Simulation summary

| Formula | Space group | System | Theory | Remark | Result | measured |
|---|---|---|---|---|---|---|
| Si27As4 | #217 | - | HSE06 with spin-orbit coupling | - | minimum direct gap minus fundamental gap from HSE06 with spin-orbit coupling 0.08 eV; HSE06 band gap reduction due to spin-orbit coupling 0.04 eV | - |
| RbAgZrTeS2 | #11 | elements: metals | DFT (r2SCAN) | another defect is cheaper | lowest E_f (antisite pair) 1.79 eV | - |
| Hf15NbGe16 | #8 | - | DFT (r2SCAN) | - | bulk modulus K 139 GPa | - |
| sodalite-type tetracalcium trialuminate | - | - | a calculation of effective masses (r2SCAN on HSE06's structure, without spin-orbit coupling) | or more | avg. mh* 50.00 mₑ; hole effective mass in the lightest direction 50.00 mₑ; largest principal effective mass of holes 50 mₑ | - |
| Ag3Co3MnO8 | #10 | scheme: MBD-FI, parts: layers | HSE06+TS (on r2SCAN+U+rVV10's structures, with its gain from restacking) | - | HSE06 exfoliation energy E_exf with TS dispersion correction 56.3 meV/Å^2 | - |
| Rh2SnAs | P21 | - | r2SCAN+rVV10 | - | volumetric mass density 9.84 g cm⁻³; signed distance to the hull of all other phases (positive above) 235 meV atom⁻¹; cohesive energy 4.91 eV atom⁻¹; Fermi-level density of states 0.34 per eV per atom | - |
| LaRu2SnN | Cmcm | - | DFT (r2SCAN) | - | shear modulus μ 50 GPa; Young modulus 134 GPa | - |
| AuC12F23 | #1 | non-spin-polarized | rev-vdW-DF2 | - | formation energy from the elements -1.1 eV atom⁻¹ | - |
| LaRh2Al3 | #191 | - | DFT (r2SCAN) | - | mean atomic volume 18 A^3/atom | - |
| NiCuGeAs | #166 | - | r2SCAN+rVV10 | - | net magnetic moment μ 0.0 μ_B/atom | - |
| K6Li16Au7 | #225 | - | DFT (r2SCAN) | - | net magnetic moment μ 0.0 μ_B/atom | - |
| YInN2 | P3m1 | neutral In vacancy, In-rich | DFT (r2SCAN) | - | E_form 3.9 eV | - |
| InSn2Sb | #160 | - | r2SCAN+rVV10 | - | net magnetic moment μ 0.0 μ_B/atom | - |
| NiGe2 | Cmcm | dilute P solute | DFT (r2SCAN) | - | solution energy of P relative to its pure element -0.68 eV; heat of solution of phosphorus at its solubility limit -0.16 eV; misfit volume of P -4.5 Å^3; ΔH_sol(saturation) − ΔH_sol(elemental reference) 0.52 eV | - |
| CuMg4O5 | #12 | - | r2SCAN+U | - | maximum on-site magnetic moment 0.65 Bohr magnetons; μ_0M_s 0.00 T; energy advantage of parallel spin alignment over the best alternative arrangement -80 meV per magnetic atom | - |
| rhombohedral bismuth selenide | - | - | rev-vdW-DF2 | - | calculated Eg 0.2 eV | band gap = 0.27 eV (tetradymite, 298 K) |